Simulation summary

| crystal | space group | system | functional | remark | result |
|---|---|---|---|---|---|
| monoclinic InGaZnO4 | P2/m, monoclinic | substitutional Sn impurity at the Ga site complexed with interstitial F, Ga and Zn ordered in rows, charge 0, atom: O with 1 Ga at 1.91 Å, 2 Zn at 2.04 to 2.05 Å and 1 Sn at 2.14 Å, 2.1 Å from the defect | r2SCAN ΔSCF | such values missed their lab check | oxygen 1s core-electron binding energy minus its value at the same site in the defect-free lattice 0.41 eV; O 1s core-level binding energy shift relative to the average over O sites in the perfect crystal 0.48 eV; initial-state contribution to the O 1s core-level shift relative to the same site in the perfect crystal 0.47 eV; final-state contribution to the O 1s core-level shift relative to the same site in the perfect crystal -0.06 eV |
| non-crystalline In–Ga–Zn oxide with [In]:[Ga]:[Zn] = 1:2:1 | - | O atom (of a hydroxyl; neighbours Zn at 1.99 Å (which has 4 O), Zn at 2.02 Å (4 O), Zn at 2.14 Å (4 O); H at 0.966 Å; 0.97 Å from the defect) at interstitial H (charge -1; as a hydroxyl; nearest metals Zn at 2.5 Å, Zn at 2.5 Å, Zn at 2.5 Å, Ga at 3.2 Å and Ga at 3.2 Å) | HSE06 ΔSCF on r2SCAN geometries | a learned potential made the glass; metals trap two of the electrons, and in HSE06 such forms are almost never as stable as charge +1; includes a lasting rearrangement of the glass; without the cell's charged background, about 0.2 eV higher per unit of positive charge | EB(O 1s) − ⟨EB(O 1s, defect-free film)⟩ 1.62 eV |
| amorphous SiO2 with 4.1 OH groups/nm² | - | O atom (in a molecule with no bond to the surface; bonded to C; accepting an H bond from O) of intact adsorbed CF3COOH, coverage 0.69 per nm² | r2SCAN ΔSCF on r2SCAN+rVV10 geometries | not checked against measurements; one small patch, and a learned potential made the glass; the surface is metastable, as it has a lower form | O 1s BE shift (reference: O attached to C in CF3COOH vapor) -0.69 eV; initial-state part of BE(O 1s) − BE(1s of C-bonded O in CF3COOH gas) 0.32 eV; final-state effect on the O 1s core-electron binding energy shift from O bonded to C in gaseous CF3COOH -1.01 eV |
| cubic In2O3 | - | In monovacancy, charge -3, on the In site with 6 O at 2.18 Å, atom: O with 3 In at 2.04 to 2.13 Å, 2.5 Å from the defect | r2SCAN ΔSCF | such values missed their lab check | O 1s BE shift vs. pristine crystal -1.77 eV; initial-state term of ΔEB(O 1s) (defective minus perfect crystal) -1.87 eV; ΔEB(O 1s) due to final-state effects (vs. the pristine host) 0.10 eV |
| amorphous Al2O3 on amorphous InGaZn4O7 | - | O atom (bonded to 1 H at 0.98 Å and 2 Al at 1.82 to 1.91 Å; bonded to the added H; 1.8 Å into the amorphous Al2O3 from the interface) at an O vacancy with added 2 H (charge +4; 1.6 Å into the amorphous Al2O3 from the interface) in a stack | PBEsol ΔSCF on HSE06 geometries | atoms' shifts narrowly missed their lab check; one small model of the interface; includes a wider rearrangement of the stack; atoms move off their sites; the passivant doesn't stay bonded at the defect | O 1s core-level shift relative to the same atom in the defect-free structure 3.95 eV; O 1s initial-state shift referenced to the same atom without the defect 3.73 eV; O 1s ΔBE, final-state part (with defect minus without, same atom) 0.22 eV |
| non-crystalline In–Ga–Zn oxide with [In]:[Ga]:[Zn] = 2:1:1 | - | O atom (neighbours Ga at 1.84 Å (which has 4 O), Zn at 1.92 Å (4 O), In at 2.17 Å (6 O), In at 2.59 Å (5 O); 2.63 Å from the defect) at an O vacancy (charge 0; the missing O was bonded to 2 In and 1 Ga; nearest metals In at 1.6 Å, In at 1.8 Å, In at 2.7 Å, Ga at 2.8 Å and Ga at 3.4 Å) | HSE06 ΔSCF on r2SCAN geometries | not checked against measurements; a learned potential made the glass | EB(O 1s) − ⟨EB(O 1s, defect-free film)⟩ 0.46 eV |
| amorphous In-Zn-O with In:Zn = 1:3 | - | O atom (neighbours Zn at 1.96 Å (which has 4 O), In at 2.18 Å (6 O), In at 2.26 Å (6 O), In at 2.38 Å (6 O); 3.27 Å from the defect) at an O vacancy (charge 0; the missing O was bonded to 1 In and 3 Zn; nearest metals Zn at 1.8 Å, Zn at 1.8 Å, Zn at 1.8 Å, In at 2.2 Å and Zn at 3.1 Å) | HSE06 ΔSCF on r2SCAN geometries | not checked against measurements; a learned potential made the glass; includes a lasting rearrangement of the glass | EB(O 1s) − ⟨EB(O 1s, defect-free film)⟩ -0.55 eV |
| non-crystalline In–Ga–Zn oxide with [In]:[Ga]:[Zn] = 2:2:1 | - | O atom (neighbours Ga at 1.88 Å (which has 5 O), In at 2.09 Å (5 O), In at 2.23 Å (6 O)), defect-free, quenched sample 1 | HSE06 ΔSCF on r2SCAN geometries | not checked against measurements; a learned potential made the glass | EB(O 1s) − ⟨EB(O 1s, defect-free film)⟩ -0.44 eV |
| 4H-SiC with SiO2 films on its polar faces | - | O atom (bonded to 2 Si at 1.63 to 1.64 Å with an angle of 148°; 5.5 Å into the amorphous SiO2 from the interface at the Si face (0001) of 4H-SiC) in a stack | r2SCAN ΔSCF on HSE06 geometries | atoms' shifts narrowly missed their lab check; one small model of the interface | O 1s binding energy shift relative to the average inside the amorphous SiO2 0.12 eV |
| non-crystalline In–Ga–Zn oxide with [In]:[Ga]:[Zn] = 1:3:2 | - | O atom (of a hydroxyl; neighbours Zn at 2.13 Å (which has 4 O), In at 2.24 Å (5 O), In at 2.31 Å (5 O); H at 0.974 Å; 0.97 Å from the defect) at interstitial H (charge -1; as a hydroxyl; nearest metals Zn at 2.6 Å, In at 2.6 Å, In at 2.7 Å, Ga at 3.0 Å and Ga at 3.1 Å) | r2SCAN ΔSCF | a learned potential made the glass; metals trap two of the electrons, and in HSE06 such forms are almost never as stable as charge +1; without the cell's charged background, about 0.2 eV higher per unit of positive charge | EB(O 1s) − ⟨EB(O 1s, defect-free film)⟩ 1.26 eV |
| clean Ru(0001) | - | O atom (in Cl3OW; bonded to W, and to Ru of the surface) of reacted WOCl4 (split into Cl3OW (on Ru) and Cl (on Ru)), coverage 0.99 per nm² | RPBE ΔSCF on r2SCAN+rVV10 geometries | not checked against measurements; other products may be lower | ΔEB(O 1s) relative to W-bonded O in WOCl4 gas with the surface's pre-adsorption work function added -3.48 eV |
| TiN(001)/m-ZrO2(010)/TiN(001) (+5.5 O/nm²) | - | O atom (bonded to 1 Ti at 1.98 Å and 2 Zr at 2.08 to 2.17 Å; 0.9 Å from the defect's centre; 2.0 Å into the monoclinic ZrO2(010) from the electrode's outer plane) at an O vacancy (2.0 Å into the monoclinic ZrO2(010) from the electrode's outer plane) in a stack | PBEsol ΔSCF on r2SCAN geometries | atoms' shifts narrowly missed their lab check; one small model of the interface; includes a wider rearrangement of the stack; atoms move off their sites; the defect has rebonded away from its first site; the shift's zero is unsure by a few tenths of an eV | O 1s XPS chemical shift relative to the average binding energy 3–5.5 Å from the metal electrode in defect-free monoclinic ZrO2(010) -0.23 eV; frozen-orbital (initial-state) contribution to the O 1s BE shift relative to the mean line of defect-free monoclinic ZrO2(010) at 3–5.5 Å from the metal 0.09 eV; final-state contribution to the O 1s core-level shift relative to the average line 3 to 5.5 Å from the metal in defect-free monoclinic ZrO2(010) -0.32 eV |
| non-crystalline In–Ga–Zn oxide with [In]:[Ga]:[Zn] = 2:1:2 | - | O atom (of a hydroxyl; neighbours Ga at 1.96 Å (which has 5 O), In at 2.25 Å (6 O), In at 2.43 Å (5 O); H at 0.991 Å; 0.99 Å from the defect) at interstitial H (charge -1; as a hydroxyl; nearest metals Ga at 2.3 Å, In at 2.4 Å, In at 2.6 Å, Zn at 2.7 Å and In at 2.9 Å) | r2SCAN ΔSCF | a learned potential made the glass; metals trap two of the electrons, and in HSE06 such forms are almost never as stable as charge +1; without the cell's charged background, about 0.2 eV higher per unit of positive charge | EB(O 1s) − ⟨EB(O 1s, defect-free film)⟩ 1.20 eV |
| SiO2/Si(111) interface | - | O atom (bonded to 2 Si at 1.63 to 1.66 Å with an angle of 140°; 3.9 Å from the defect's centre; 0.8 Å into the amorphous SiO2 from the interface) at a Si dangling bond (backed by three Si, a centre of the Pb family) (charge 0; spin moment 1 μB; 0.9 Å into the Si from the interface) in a stack | HSE06 ΔSCF | atoms' shifts narrowly missed their lab check; one small model of the interface; the mean of any spin-split line | O 1s core-level shift relative to the same atom in the defect-free structure -0.02 eV |
| monolayer MoS2 capped with amorphous HfO2 | - | O atom (bonded to 4 Hf at 2.06 to 2.30 Å; 5.9 Å into the amorphous HfO2 from the interface) in a stack | PBEsol ΔSCF on HSE06+D3(BJ) geometries | atoms' shifts narrowly missed their lab check; one small model of the interface | O 1s binding energy shift relative to the average inside the amorphous HfO2 0.31 eV; O 1s binding-energy shift in the initial-state approximation, referenced to the mean line inside the amorphous HfO2 layer 0.24 eV; final-state term of ΔEB(O 1s) relative to the mean line inside the a-HfO2 0.07 eV |
| non-crystalline In–Ga–Zn oxide with [In]:[Ga]:[Zn] = 3:1:2 | - | O atom (neighbours Zn at 1.79 Å (which has 3 O), In at 2.06 Å (5 O), In at 2.06 Å (5 O); 3.19 Å from the defect) at an O vacancy (charge +2; the missing O was bonded to 2 In, 1 Ga and 1 Zn; nearest metals In at 2.1 Å, In at 2.3 Å, Ga at 2.4 Å, Zn at 2.9 Å and Ga at 3.3 Å) | r2SCAN ΔSCF | not checked against measurements; a learned potential made the glass; includes a lasting rearrangement of the glass; without the cell's charged background, about 0.2 eV higher per unit of positive charge | EB(O 1s) − ⟨EB(O 1s, defect-free film)⟩ 0.20 eV |
| Al2O3 layer on the (0001) surface of GaN | - | O atom (bonded to 3 Al at 1.76 to 1.85 Å; 5.2 Å into the amorphous Al2O3 from the interface at the Ga face (0001) of GaN) in a stack | PBEsol ΔSCF on HSE06 geometries | atoms' shifts narrowly missed their lab check; one small model of the interface; the glass has partly ordered | O 1s binding energy shift relative to the average inside the amorphous Al2O3 -0.07 eV; O 1s binding-energy shift in the initial-state approximation, referenced to the mean line inside the amorphous Al2O3 layer -0.08 eV; final-state term of ΔEB(O 1s) relative to the mean line inside the a-Al2O3 0.01 eV |
| β-Si3N4 | P63/m | O on N's site next to a vacancy of N, charge 0, on the N site with 3 Si at 1.73 Å and the N site with 3 Si at 1.73 to 1.74 Å, atom: O with 2 Si at 1.65 Å, part of the defect | HSE06 ΔSCF on r2SCAN geometries | such values missed their lab check | O 1s core-level binding energy shift relative to substitutional O on the N site in charge state +1 -1.90 eV |
| amorphous In-Ga-O with In:Ga = 2:1 | - | O atom (neighbours Ga at 1.95 Å (which has 5 O), Ga at 2.11 Å (4 O), In at 2.15 Å (5 O), In at 2.22 Å (5 O); 2.49 Å from the defect) at an O vacancy holding two H (charge 0; as two H on metals; the missing O was bonded to 3 In and 1 Ga; nearest metals Ga at 1.9 Å, In at 2.2 Å, In at 2.3 Å, In at 2.5 Å and In at 3.4 Å) | r2SCAN ΔSCF | not checked against measurements; a learned potential made the glass | EB(O 1s) − ⟨EB(O 1s, defect-free film)⟩ 0.13 eV |
| 0.25 ML O(fcc)/Ir(111)-(2×2) | - | O atom (in C3H5O; bonded to C, and to Ir of the surface) of reacted EtCOOH (split into C3H5O (on Ir and O) and OH (on Ir)), coverage 0.98 per nm² | RPBE ΔSCF on r2SCAN+rVV10 geometries | not checked against measurements; other products may be lower | core-level O 1s binding-energy shift (relative to O bonded to C in gaseous EtCOOH, after adding the adsorbate-free surface's work function) -1.35 eV |
| hydroxylated anatase TiO2(001) at a terminal OH coverage of 4.7 nm⁻² | - | O atom (in C9H21O6Ti; bonded to H and O; donating an H bond to O) of the adsorbed product of the step O-Ti(OiPr)3* + O3 → O-Ti(OiPr)2(OCMe2-OOOH)* (earlier: Ti(OiPr)4 binds at O-H and loses OiPr as iPrOH), coverage 0.78 per nm² | PBEsol ΔSCF on r2SCAN+rVV10 geometries | not checked against measurements; the real surface's full reconstruction is left out; the product may have lower forms; less sure, as electrons probably drifted into a level that the hole pulls down | ΔEB(O 1s) relative to O-bound O in O3 gas -2.65 eV |
| non-crystalline In–Ga–Zn oxide with [In]:[Ga]:[Zn] = 2:1:3 | - | O atom (neighbours Ga at 1.88 Å (which has 5 O), Zn at 2.02 Å (5 O), In at 2.21 Å (6 O), In at 2.38 Å (4 O); 3.44 Å from the defect) at an O vacancy (charge 0; the missing O was bonded to 1 In, 1 Ga and 2 Zn; nearest metals Zn at 1.7 Å, In at 1.7 Å, Ga at 2.0 Å, Zn at 2.4 Å and Zn at 3.5 Å) | HSE06 ΔSCF on r2SCAN geometries | not checked against measurements; a learned potential made the glass; it may ionize in a larger cell; includes a lasting rearrangement of the glass | EB(O 1s) − ⟨EB(O 1s, defect-free film)⟩ -0.44 eV |
| monoclinic HfO2 | P21/c | Ti on Hf's site next to interstitial O, charge -2, on the O site with 3 Hf at 2.04 to 2.14 Å, atom: O with 3 Hf at 2.06 to 2.22 Å and 5 O at 2.36 to 2.60 Å, part of the defect | PBEsol ΔSCF on r2SCAN geometries | such values missed their lab check | O 1s core-level binding energy shift relative to the average over O sites in the perfect crystal -1.33 eV |
| hexagonal La2O3 | - | substitutional N impurity at the O site complexed with a La monovacancy, charge +2, on the O site with 4 La at 2.37 to 2.45 Å, atom: O with 3 La at 2.28 to 2.32 Å, 2.5 Å from the defect | r2SCAN ΔSCF | such values missed their lab check | oxygen 1s core-electron binding energy minus its value at the same site in the defect-free lattice -0.30 eV; O 1s core-level binding energy shift relative to the average over O sites in the perfect crystal -0.17 eV; initial-state contribution to the O 1s core-level shift relative to the same site in the perfect crystal -0.27 eV; final-state contribution to the O 1s core-level shift relative to the same site in the perfect crystal -0.03 eV |
| amorphous In-Zn-O with In:Zn = 5:1 | - | O atom (neighbours In at 2.09 Å (which has 6 O), In at 2.11 Å (6 O), In at 2.19 Å (5 O); 3.45 Å from the defect) at an O vacancy (charge 0; the missing O was bonded to 4 In; nearest metals In at 2.1 Å, In at 2.2 Å, In at 2.6 Å, In at 2.7 Å and Zn at 3.3 Å) | r2SCAN ΔSCF | not checked against measurements; a learned potential made the glass; the structure isn't a minimum in HSE06 | EB(O 1s) − ⟨EB(O 1s, defect-free film)⟩ -0.92 eV |
| amorphous HfO2 on monolayer WSe2 | - | O atom (bonded to 2 Hf at 1.93 to 1.99 Å with an angle of 109°; 0.0 Å from the defect's centre; 1.5 Å into the amorphous HfO2 from the interface) at an O dangling bond (backed by two Hf) (charge -1; 1.5 Å into the amorphous HfO2 from the interface) in a stack | HSE06 ΔSCF on HSE06+D3(BJ) geometries | atoms' shifts narrowly missed their lab check; one small model of the interface | O 1s CLS vs. mean BE inside defect-free a-HfO2 -1.24 eV |
| bare cubic TaN(100), distorted | - | O atom (bonded to C, and to Ta of the surface; accepting an H bond from O) of intact adsorbed acetylacetone (enol), coverage 0.65 per nm² | RPBE ΔSCF on r2SCAN+rVV10 geometries | not checked against measurements; the thin slab distorts; the surface is metastable, as it has a lower form; the slab is probably too thin, so it may be 0.4 eV off; at best metastable, as a reacted form is lower | core-level O 1s binding-energy shift (relative to O bonded to C in gaseous Hacac, after adding the adsorbate-free surface's work function) -2.22 eV |
| amorphous In-Ga-Zn oxide (In:Ga:Zn = 4:2:3) | - | O atom (of a hydroxyl; neighbours In at 2.14 Å (which has 6 O), In at 2.20 Å (6 O); H at 0.983 Å; 0.98 Å from the defect) at interstitial H (charge -1; as a hydroxyl; nearest metals Zn at 2.5 Å, In at 2.5 Å, In at 2.5 Å, In at 2.7 Å and Zn at 2.9 Å) | LAK ΔSCF on r2SCAN geometries | a learned potential made the glass; it may ionize in a larger cell; metals trap two of the electrons, and in HSE06 such forms are almost never as stable as charge +1; without the cell's charged background, about 0.2 eV higher per unit of positive charge | EB(O 1s) − ⟨EB(O 1s, defect-free film)⟩ 1.32 eV |
| non-crystalline Ga2O3 | - | O atom (neighbours Ga at 1.86 Å (which has 4 O), Ga at 1.91 Å (4 O), Ga at 2.03 Å (5 O); 3.89 Å from the defect) at interstitial H (charge -1; as H on metal; nearest metals Ga at 1.6 Å, Ga at 1.9 Å, Ga at 2.8 Å, Ga at 2.9 Å and Ga at 2.9 Å) | r2SCAN ΔSCF | not checked against measurements; a learned potential made the glass; usually not the lowest form at this charge; without the cell's charged background, about 0.2 eV higher per unit of positive charge | EB(O 1s) − ⟨EB(O 1s, defect-free film)⟩ -0.25 eV |
| non-crystalline In–Ga–Zn oxide with [In]:[Ga]:[Zn] = 3:1:1 | - | O atom (neighbours In at 2.15 Å (which has 5 O), In at 2.25 Å (6 O), In at 2.27 Å (6 O), In at 2.52 Å (6 O); 2.76 Å from the defect) at interstitial H (charge -1; as H on metal; nearest metals Zn at 1.7 Å, In at 1.9 Å, In at 3.0 Å, In at 3.3 Å and Ga at 3.4 Å) | r2SCAN ΔSCF | not checked against measurements; a learned potential made the glass; usually not the lowest form at this charge; without the cell's charged background, about 0.2 eV higher per unit of positive charge | EB(O 1s) − ⟨EB(O 1s, defect-free film)⟩ -0.90 eV |
| clean Si(100)-p(2×2) with buckled dimers | - | O atom (bonded to H and C) of intact adsorbed acetylacetone (enol), coverage 0.85 per nm² | r2SCAN ΔSCF on r2SCAN+rVV10 geometries | not checked against measurements; at best metastable, as a reacted form is lower | core-level O 1s binding-energy shift (relative to O bonded to H and C in gaseous Hacac) -1.65 eV; initial-state part of the O 1s shift (relative to O bonded to H and C in gaseous Hacac) 0.19 eV; final-state (screening) part of the O 1s shift (relative to O bonded to H and C in gaseous Hacac) -1.84 eV |
| amorphous In-Ga-Zn oxide (In:Ga:Zn = 10:1:1) | - | O atom (of a hydroxyl; neighbours In at 2.24 Å (which has 6 O), In at 2.28 Å (6 O), In at 2.36 Å (6 O); H at 0.974 Å; 0.97 Å from the defect) at interstitial H (charge +1; as a hydroxyl; nearest metals In at 2.5 Å, In at 2.6 Å, In at 2.7 Å, In at 2.9 Å and In at 3.1 Å) | r2SCAN ΔSCF | a learned potential made the glass; includes a lasting rearrangement of the glass; without the cell's charged background, about 0.2 eV higher per unit of positive charge | EB(O 1s) − ⟨EB(O 1s, defect-free film)⟩ 1.96 eV |